Computed values

CsAgCdBr4 (space group P21/m) was studied in r²SCAN+SOC, where its valence spin splitting equals 0.00 meV, its valence spin splitting coefficient α equals 0.00 eV Å, its conduction spin splitting equals 0.00 meV and its conduction spin splitting coefficient α equals 0.00 eV Å.
Within r²SCAN+SOC, LSO (Lu2SiO5) (space group P2_1/c, no. 14) is found to have a valence spin splitting of 0.00 meV, a valence spin splitting coefficient α of 0.00 eV Å, a conduction spin splitting of 0.00 meV and a conduction spin splitting coefficient α of 0.00 eV Å.
Within r²SCAN+SOC, Ba3ZnTiWO9 (space group P6_3mc, no. 186) is found to have a valence spin splitting of 0.00 meV and a conduction spin splitting of 0.00 meV.
Within r²SCAN+SOC, C28H22Br4O4 (space group P-1) is found to have a valence spin splitting of 0.00 meV, a valence spin splitting coefficient α of 0.00 eV Å, a conduction spin splitting of 0.00 meV and a conduction spin splitting coefficient α of 0.00 eV Å.
Within r²SCAN+SOC, K2Ti(OH)6 (space group R-3, no. 148) is found to have a valence spin splitting of 0.00 meV, a valence spin splitting coefficient α of 0.00 eV Å, a conduction spin splitting of 0.00 meV and a conduction spin splitting coefficient α of 0.00 eV Å.
Na2CdSnS4 (space group I-4) was studied in r²SCAN+SOC, where its valence spin splitting equals 0.00 meV and its conduction spin splitting equals 0.00 meV.
Within r²SCAN+SOC, Na2CdSnSe2S2 (space group C2) is found to have a valence spin splitting of 41 meV, a valence spin splitting coefficient α of 0.29 eV Å and a conduction spin splitting of 0.00 meV.
Within r²SCAN+SOC, cristobalite-like germanium diselenide (space group I-42d, no. 122) is found to have a valence spin splitting of 25 meV, a valence spin splitting coefficient α of 0.36 eV Å and a conduction spin splitting of 0.00 meV.
Rb2PaTaO6 (space group P4mm, no. 99) was studied in r²SCAN+SOC, where its valence spin splitting equals 100 meV, its valence spin splitting coefficient α equals 0.50 eV Å and its conduction spin splitting equals 9 meV.
RbNaInCl3 (space group P2_1/m, no. 11) was studied in r²SCAN+SOC, where its valence spin splitting equals 0.00 meV, its valence spin splitting coefficient α equals 0.00 eV Å, its conduction spin splitting equals 0.00 meV and its conduction spin splitting coefficient α equals 0.00 eV Å.
Within r²SCAN+SOC, AgPbBiCl6 (space group P-31c) is found to have a valence spin splitting of 0.00 meV, a valence spin splitting coefficient α of 0.00 eV Å, a conduction spin splitting of 0.00 meV and a conduction spin splitting coefficient α of 0.00 eV Å.
RbCoZnH6 (space group P312, no. 149) was studied in r²SCAN+SOC, where its valence spin splitting equals 38 meV and its conduction spin splitting equals 2 meV.
Within r²SCAN+SOC, LaAgSe2 (space group P212121) is found to have a valence spin splitting of 5 meV, a valence spin splitting coefficient α of 0.14 eV Å, a conduction spin splitting of 7 meV and a conduction spin splitting coefficient α of 0.09 eV Å.
Within r²SCAN+SOC, Al(NH3)2I3 (space group C2/m, no. 12) is found to have a valence spin splitting of 0.00 meV, a valence spin splitting coefficient α of 0.00 eV Å, a conduction spin splitting of 0.00 meV and a conduction spin splitting coefficient α of 0.00 eV Å.
SrAgO2 (space group C2/m) was studied in r²SCAN+SOC, where its valence spin splitting equals 0.00 meV, its valence spin splitting coefficient α equals 0.00 eV Å, its conduction spin splitting equals 0.00 meV and its conduction spin splitting coefficient α equals 0.00 eV Å.
C15H13NO2 (space group P-1, no. 2) was studied in r²SCAN+SOC, where its valence spin splitting equals 0.00 meV, its valence spin splitting coefficient α equals 0.00 eV Å, its conduction spin splitting equals 0.00 meV and its conduction spin splitting coefficient α equals 0.00 eV Å.
C17H17BrO5 (space group P21) was studied in r²SCAN+SOC, where its valence spin splitting equals 2 meV, its valence spin splitting coefficient α equals 0.05 eV Å and its conduction spin splitting equals 0.00 meV.
Within r²SCAN+SOC, BiRhO3 (space group Cmcm) is found to have a valence spin splitting of 0.00 meV, a valence spin splitting coefficient α of 0.00 eV Å, a conduction spin splitting of 0.00 meV and a conduction spin splitting coefficient α of 0.00 eV Å.
RbBa2LaTe4 (space group P2/m, no. 10) was studied in r²SCAN+SOC, where its valence spin splitting equals 0.00 meV, its valence spin splitting coefficient α equals 0.00 eV Å, its conduction spin splitting equals 0.00 meV and its conduction spin splitting coefficient α equals 0.00 eV Å.
delafossite LaCuO2 was studied in r²SCAN+SOC, where its valence spin splitting equals 0.00 meV, its valence spin splitting coefficient α equals 0.00 eV Å, its conduction spin splitting equals 0.00 meV and its conduction spin splitting coefficient α equals 0.00 eV Å.
Within r²SCAN+SOC, RaGa(BO3)F2 (space group P6_3/m, no. 176) is found to have a valence spin splitting of 0.00 meV, a valence spin splitting coefficient α of 0.00 eV Å, a conduction spin splitting of 0.00 meV and a conduction spin splitting coefficient α of 0.00 eV Å.
Within r²SCAN+SOC, Mg2MoO4(SeO3) (space group P2_1, no. 4) is found to have a valence spin splitting of 0.00 meV and a conduction spin splitting of 4 meV.
Within r²SCAN+SOC, C13H21BrN2O (space group P-1, no. 2) is found to have a valence spin splitting of 0.00 meV, a valence spin splitting coefficient α of 0.00 eV Å, a conduction spin splitting of 0.00 meV and a conduction spin splitting coefficient α of 0.00 eV Å.
RbTaOI4 (space group C2, no. 5) was studied in r²SCAN+SOC, where its valence spin splitting equals 42 meV, its valence spin splitting coefficient α equals 0.48 eV Å, its conduction spin splitting equals 27 meV and its conduction spin splitting coefficient α equals 0.17 eV Å.
TlHgIrCl6 (space group P312, no. 149) was studied in r²SCAN+SOC, where its valence spin splitting equals 460 meV and its conduction spin splitting equals 220 meV.
Sr6TeSe2S3 (space group C2/m) was studied in r²SCAN+SOC, where its valence spin splitting equals 0.00 meV, its valence spin splitting coefficient α equals 0.00 eV Å, its conduction spin splitting equals 0.00 meV and its conduction spin splitting coefficient α equals 0.00 eV Å.
AuIrS2 (space group C2/c, no. 15) was studied in r²SCAN+SOC, where its valence spin splitting equals 0.00 meV, its valence spin splitting coefficient α equals 0.00 eV Å, its conduction spin splitting equals 0.00 meV and its conduction spin splitting coefficient α equals 0.00 eV Å.
Within r²SCAN+SOC, C4H17N2O12P3Zn2 (space group Pc, no. 7) is found to have a valence spin splitting of 0.00 meV and a conduction spin splitting of 0.00 meV.
Within r²SCAN+SOC, ordered Rb0.5Na0.5InBr4 (space group I-4m2, no. 119) is found to have a valence spin splitting of 0.00 meV and a conduction spin splitting of 0.00 meV.
Within r²SCAN+SOC, Rb2PtI4Cl2 (space group C2/m, no. 12) is found to have a valence spin splitting of 0.00 meV, a valence spin splitting coefficient α of 0.00 eV Å, a conduction spin splitting of 0.00 meV and a conduction spin splitting coefficient α of 0.00 eV Å.
Within r²SCAN+SOC, CaH4As2O8 (space group P-1) is found to have a valence spin splitting of 0.00 meV, a valence spin splitting coefficient α of 0.00 eV Å, a conduction spin splitting of 0.00 meV and a conduction spin splitting coefficient α of 0.00 eV Å.
Within r²SCAN+SOC, C34H26 (space group P-1, no. 2) is found to have a valence spin splitting of 0.00 meV, a valence spin splitting coefficient α of 0.00 eV Å, a conduction spin splitting of 0.00 meV and a conduction spin splitting coefficient α of 0.00 eV Å.